DFT results

formula & symmetry & system & functional & remark & result \\
\hline
gas-phase dissociation SnCp(OH)⁻ (rearranged) → Sn(OH)⁻ + Cp & - & - & ωB97M-V//ωB97X-D3(BJ) & not checked against measurements & ΔE of dissociation at 0 K 2.36 eV \\
rocksalt MgO/BeO (001) superlattice & - & 2 and 1 cation planes in turn, stress-free, space group Cc, pseudocubic axes a ≤ b & PBEsol & not checked against measurements; the rock-salt cell is probably only metastable; functionals give different forms of the rock-salt cell; functionals give different space groups & a-axis length 4.178 Å; b lattice parameter 4.227 Å; unit-cell edge length c 4.126 Å; formula-unit volume 18.21 Å^3; largest deviation of α, β or γ from 90° 0.8 deg \\
cyclo[CCCHCHCH]* to CHCHCHCC* over Si-terminated CoSi₂(111) & - & - & rev-vdW-DF2 & this method missed its lab check & energy barrier for the surface reaction from the adsorbed initial state 1.59 eV \\
4H-SiC & - & magnesium incorporated on the carbon sublattice, Wyckoff site 2a, coordination number 4 with Si ligands, mean distance 1.89 Å, each chemical potential equal to the energy per atom of the pure element & r2SCAN with HSE06 band edges & not checked against measurements & defect formation energy at mid-gap 8.51 eV; energetically most favorable charge state, Fermi level halfway between VBM and CBM 2 e \\
dissociation of adsorbed AlHF₂ into adsorbed AlF₂ and H on Mo(110) & - & - & optB88-vdW//rev-vdW-DF2 & the same calculation in rev-vdW-DF2 missed its lab check; a bond is so stretched that an adsorbate may be little more than its pieces & energy barrier for the surface reaction from the adsorbed initial state 0.03 eV \\
amorphous 1:1:4 indium-gallium-zinc oxide & - & Ga atom (with a share of the trapped electrons; neighbours O at 1.88, 1.92 and 2.00 Å; nearest metal In at 2.82 Å; 1.39 Å from the defect) at an O vacancy (charge 0; the missing O was bonded to 1 In, 1 Ga and 1 Zn; nearest metals Ga at 1.4 Å, In at 1.8 Å, Zn at 2.5 Å, In at 3.5 Å and In at 3.5 Å) & LAK ΔSCF on r2SCAN geometries & not checked against measurements; a learned potential made the glass & Ga 2p core-level shift (CLS) from the mean Ga binding energy in the pristine film -0.38 eV \\
gaseous Si(SiH3)F2 & - & name: difluoro(silyl)silicon & binary-encounter-Bethe (BEB) theory on Hartree-Fock orbitals with an ωB97M-V threshold & not checked against measurements & Maxwellian-averaged ionization rate coefficient at an electron temperature of 2 eV 2.6e-16 m³/s; Maxwellian-averaged ionization rate coefficient at an electron temperature of 3 eV 1.8e-15 m³/s; Maxwellian-averaged ionization rate coefficient at an electron temperature of 5 eV 1.1e-14 m³/s; Maxwellian-averaged ionization rate coefficient at an electron temperature of 10 eV 5.6e-14 m³/s \\
a-In-Ga-O (cation ratio In:Ga = 2:1) & - & In atom (neighbours O at 2.15, 2.16, 2.22, 2.33, 2.38 and 2.63 Å; H at 1.82 Å; nearest metal Ga at 3.12 Å; 1.82 Å from the defect) at an O vacancy holding one H (charge +1; as H on metal; the missing O was bonded to 2 In and 1 Ga; nearest metals In at 2.0 Å, In at 2.1 Å, Ga at 2.8 Å, In at 3.1 Å and Ga at 3.2 Å) & HSE06 ΔSCF on r2SCAN geometries & not checked against measurements; a learned potential made the glass; includes a lasting rearrangement of the glass; without the cell's charged background, about 0.2 eV higher per unit of positive charge & In 3d core-level shift (CLS) from the mean In binding energy in the pristine film -0.35 eV \\
second transition state in the aqueous cleavage of the Si-O bond of Si(OH)2F-OSiH3 (a cluster model of SiO2) by water (helped by ethylenediamine) & - & 3 further explicit waters, etchant at 1 mol/L, associative path; at this point: Si-O breaks & B3LYP-D4/C-PCM & - & length of the Si–O bond to the leaving group 2.335 Å; magnitude of the unstable-mode frequency 129 1/cm \\
diamond cubic Si & Fd3̄m & interstitial oxygen atom next to an interstitial hydrogen atom, charge 0, spin 1/2, about Cs symmetry, nucleus: Si with 4 Si at 2.35 to 2.36 Å, 5.68 Å from the atom with the most spin, mean of 2 alike & DD-PBE0 on HSE06 geometries & this charge is never the stable one; probably depends on the cell's size & atomic spin population (Voronoi partitioning) 0.017 electrons \\
zincblende AlN with 16.7% Sc cation substitution & - & fully relaxed Al₄₀Sc₈N₄₈ supercell, one special quasi-random structure & r2SCAN & not checked against measurements & relative energy (wurtzite phase = 0) 75.8 meV per formula unit \\
gaseous ZnMe(iPr) & - & name: isopropyl(methyl)zinc & ωB97X-D3(BJ) & - & shortest central atom–ligand distance d(Zn–C) 1.946 Å; longest centre–ligand distance r_max(Zn–C) 1.963 Å; C–Zn–C angle 180 deg \\
amorphous HfO₂ with 6.7×10¹⁴ OH/cm² & - & tetrakis(dimethylamido)hafnium adsorbed on a full inhibitor layer of (dimethylamino)trimethylsilane (bound by SiMe3(NMe2) + H* → SiC3H9* + C2H7N; 2.5 per nm²), 1.19 nm² supercell, gas pressure 10 Pa & transition-state theory on rev-vdW-DF2//r2SCAN+rVV10 & not checked against measurements; one patch of a glass that a learned potential made; with estimated vibrations & log10 θeq of the intact molecule at 250 °C, neglecting reactions -8.8 \\
Sb adatom on a free-standing h-BN monolayer with a 21.8° 5-7 grain boundary with N-N bonds & - & at the site where it settles coming from above, 96 atoms per repeat unit of the sheet & r2SCAN+rVV10 & the cell has a second, opposite boundary & E_HOMO vs. vacuum level on the side with the atom -5.09 eV; lowest unoccupied eigenvalue aligned to the electrostatic vacuum potential on the atom's side -3.28 eV \\
methylated a-SiO₂ (SiOCH model) with 2.8 Si-CH₃ and 1.4 OH per nm² & - & tricarbonyl(trimethylenemethane)ruthenium adsorbed on a full inhibitor layer of octylphosphonic acid (bound by OctPO3H2 + OH* → PC8H18O3* + H2O; 0.7 per nm²), 1.45 nm² supercell, gas pressure 10 Pa & transition-state theory on r2SCAN+rVV10 & not checked against measurements; one patch of a glass that a learned potential made; the slab may have a lower form; with estimated vibrations & log10 θeq of the intact molecule at 250 °C, neglecting reactions -8.3 \\
isolated neutral P–Ta atom pair & - & lowest electronic state found, relative to the separated-atom limit & scalar-relativistic CCSD(T) & not checked against measurements & energy relative to the separated atoms at R = 0.45 Å 2138.8 eV; energy relative to the separated atoms at R = 0.5 Å 1537.6 eV; energy relative to the separated atoms at R = 0.6 Å 836.5 eV; energy relative to the separated atoms at R = 0.7 Å 492.0 eV; energy relative to the separated atoms at R = 0.8 Å 305.3 eV \\
one Rh atom on free-standing pristine monolayer MoS₂ in the 1H phase, under 2% biaxial tension & - & - & RPBE on r2SCAN+rVV10 geometries & the same calculation in r2SCAN+rVV10 missed its lab check & adsorption energy at the most stable site, relative to the isolated atom (positive = bound) 2.46 eV; saddle-point energy for permeation relative to the free atom 0.71 eV \\
F_O in amorphous In-Ga-Zn-O (In:Ga:Zn = 4:2:3) & - & O site, originally CN = 4 with r(O–Ga) = 1.89, 1.92 Å and r(O–In) = 2.29, 2.30 Å, EC − EF = 0, w.r.t. ½F₂ and ½O₂ & r2SCAN & a learned potential made the glass; not checked against measurements; one site in one model; in a larger cell the conduction band may take its electrons & E_f (q = -1) 1.41 eV \\
reaction Ru(PhEt)(chd)* → Ru(PhEt)* + chd* on Ru(0001) precovered with 10.1 H per nm² & - & 1.59 nm² cell, PhEt: ethylbenzene, chd: 1,3-cyclohexadiene & harmonic transition-state theory on optB88-vdW//rev-vdW-DF2 & the same calculation in rev-vdW-DF2 missed its lab check on clean surfaces' barriers; the search may have missed a lower arrangement of the layer; only an estimate, as no saddle converged; may be too fast, as any rise to the separated fragments isn't counted & log10 of the forward rate coefficient in s⁻¹ at 200 °C -22.2; log10 of the forward rate coefficient in s⁻¹ at 300 °C -15.6; log10 of the forward rate coefficient in s⁻¹ at 400 °C -11.0; base-10 logarithm of the reaction probability per incident gas molecule at 300 °C, if not blocked by the layer -20.3 \\
the gas-phase reaction Be(OiPr)2 → BeH(OiPr) + Me2CO & - & - & transition-state theory on ωB97M-V//PBE0-D3(BJ) & not checked against measurements; the saddle lies below the separated products & log10 of the high-pressure-limit rate constant in s⁻¹ at 200 °C -4.7; log10 of the high-pressure-limit rate constant in s⁻¹ at 300 °C -1.5; log10 of the high-pressure-limit rate constant in s⁻¹ at 400 °C 0.7 \\
Cu & Fm-3m & B-N pair (interstitial B and interstitial N), 108-site supercell, 4.35 Å apart, sharing no host neighbours, B beside 6 Cu, N beside 6 Cu & r2SCAN & not checked against measurements; the lone B has another site of nearly the same energy; may not be converged with the k-mesh & binding energy (positive for attraction) 0.030 eV \\
interstitial H near the Al₂O₃/GaN(0001) interface & - & 2.5 Å inside GaN from interface 1, where its (0001) Ga face meets Al₂O₃, bonds to 1 N in charge state +1 and to 2 Ga in charge state -1 & r2SCAN & one site in one model; one charge is only metastable; its depth differs with its charge; the same calculation in HSE06 missed its lab check & trap energy ET − EV for the +1/0 transition, with respect to the GaN valence band 3.62 eV; trap energy ET − EV for the +1/-1 transition, with respect to the GaN valence band 2.43 eV \\
β-Si₃N₄ & - & bismuth incorporated on the silicon sublattice, M_tot = 1 μ_B at q = -2, M_tot = 0 μ_B at q = -3 & DD-r2SCAN + one-dimensional multiphonon theory with HSE06 coupling & it has rearranged away from the named sites; one vibration describes it poorly; the repulsion is overstated; depends on where the coupling is taken; such values missed their lab check badly, and real capture can be far faster & direct non-radiative multiphonon capture cross-section for electrons at 300 K, defect initially in charge state -2 7.7e-20 cm² \\
TiSi₂ & Fddd & interstitial carbon atom, cell axes in order of increasing length a, b, c & r2SCAN & - & defect relaxation volume (192-site supercell) 3.7 Å^3; shortest defect–Si distance 1.92 Å; net atomic charge of the C defect atom from Bader analysis -2.70 e \\